Calculated properties

Ca3In2Sn4 (space group C2/m) by r²SCAN => bare conduction-electron plasma energy E_p 2.24 eV, minimum unscreened plasma energy over polarizations 1.14 eV, lowest-energy plasmon 12.09 eV, solar absorptance α_s (opaque) 45 %, light transmittance τ_v of a 10 nm layer 17 %, hyperbolic window width 0.00 eV